1. ScSeBr (Pmmn): rev-vdW-DF2 theoretical band gap 1.36 eV
2. α-alumina, nitrogen interstitial (N(i)): DFT-r2SCAN binding energy of one added N atom -7.12 eV, volume that one added N atom takes up 11.0 Å³, change of the cell's net moment with one N atom added 1 μB